| Compound | Space group | System | Method | Remark | Result |
|---|---|---|---|---|---|
| Y2Au4ZnGa3 | P-4m2, no. 115 | neutral Ga-site vacancy (V_{Ga}) (5-fold site), 30-site supercell | BEEF-vdW | - | density of states within about 0.4 eV of the Fermi energy 0.521 states/eV per atom |
| SrMnRhGe2 | I-4m2, no. 119 | - | SevenNet-l3i5 (machine-learned potential) | - | ΔEf -0.54 eV/atom |
| (110) MgZrPtAg surface | F-43m, no. 216 | t_film = 7.0 Å | r²SCAN+SOC | - | density of states within about 0.2 eV of the Fermi energy 0.658 states/eV per atom |
| HfTiGe | I4/mmm, no. 139 | - | MACE-MPA-0 (machine-learned potential) | - | bulk elastic modulus 146 GPa |
| BiSb3Se6 | P21/m | (100) surface, 11.4 Å film | DFT-HSE06 | - | IP 5.46 eV |
| Hf2CuNi5 | Pmm2, no. 25 | - | PET-OMat-S (machine-learned potential) | - | mixing energy relative to HfNi3 and HfCu3 in the Pmmn structure -5.585 meV/atom |
| (10-10) In2AlAs3 surface | P-3m1, no. 164 | t_film = 6.8 Å | DFT-PBEsol | - | mean NN distance 2.635 Å; slab thickness between the outermost nuclei 7.076 Å; shortest interatomic distance 2.520 Å |
| (11-20) Ba2N surface | R-3m, no. 166 | t_film = 5.9 Å | DFT (LDA) | - | density of states within about 0.2 eV of the Fermi energy 0.630 states/eV per atom |
| Sr2TiPbO6 | P21/c, no. 14 | O-site N (N_{O}) (site 2 of 3), substitution level 1/24 | DFT-r2SCAN | - | cell spin magnetic moment 1 Bohr magnetons; maximum local spin moment 0.716 Bohr magnetons |
| Hf2Ni3CuAl2 | P3m1, no. 156 | - | DFT (LDA) | doubtful: it includes the strain energy of another functional's geometry | ΔEf -0.60 eV/atom |
| TiAl3-type VPd3 | - | Pd-site Fe (Fe_{Pd}) (site 2 of 2), substitution level 1/24 | SevenNet-l3i5 (machine-learned potential) | - | substitution energy E_sub 0.62 eV |
| ordered HgS0.5Te0.5 | I-42d, no. 122 | neutral F in an interstitial position (F_{i}), 32 atoms per supercell, pure elements as reference | DFT (LDA) | doubtful: it includes the strain energy of another functional's geometry | defect formation enthalpy ΔHf -1.30 eV |
| TiAl7 | Fm-3m, no. 225 | - | DFT-PBEsol | - | density of states within about 0.4 eV of the Fermi energy 0.612 states/eV per atom |
| MnPt4Co3Ni | Imm2, no. 44 | - | SevenNet-0 (machine-learned potential) | - | transverse wave speed cT in a polycrystalline solid 1.900 km/s; elastic Debye temperature θD 268.7 K |
| Cd5ZnS4Te2 | P3m1, no. 156 | - | DFT-HSE06 | - | calculated largest energy gap near the Fermi level 0.680 eV; calculated gap between the highest occupied and lowest unoccupied levels 0.680 eV |
| (110) Ag3Cu surface | P4/mmm, no. 123 | t_film = 4.0 Å | DFT-HSE06 | doubtful | density of states within about 0.2 eV of the Fermi energy 0.225 states/eV per atom |
| Sc2InC | R-3m, no. 166 | In-site Sn (Sn_{In}), substitution level 1/7 | DFT (LDA) | - | density of states within about 0.4 eV of the Fermi energy 0.552 states/eV per atom |
| (0001) Fe3As surface | P63/mmc, no. 194 | t_film = 8.4 Å | BEEF-vdW | doubtful: it includes the strain energy of another functional's geometry | E_surf 1.37 J m⁻² |
| Al2PAs | P1 | neutral P vacancy (site 3 of 4), 32-atom cell, from the pure elements | DFT-HSE06 | doubtful: it includes the strain energy of another functional's geometry | defect formation enthalpy ΔHf 4.38 eV |
| ordered Pt2Al0.5Ga0.5 | Pmc21, no. 26 | - | DFT-r2SCAN | - | ΔEf -0.67 eV/atom |
| (110) Ag3Cu7 surface | P4/mmm, no. 123 | t_film = 8.0 Å | DFT-r2SCAN | - | density of states within about 0.2 eV of the Fermi energy 0.307 states/eV per atom |
| La2Rh4InSn3 | P-4m2, no. 115 | neutral In antisite on the Sn site (In_{Sn}) (4-fold site), 30 atoms per supercell, pure elements as reference | r²SCAN+SOC | doubtful: it includes the strain energy of another functional's geometry | defect formation enthalpy ΔHf 0.32 eV |
| V7Cr | I4/mmm | Nb substituting for Cr, 1 in 4 | DFT-PBEsol | - | substitution energy E_sub 0.46 eV |
| β-RbCO2 | - | - | DFT (LDA) | doubtful: it includes the strain energy of another functional's geometry | ΔEf -1.79 eV/atom |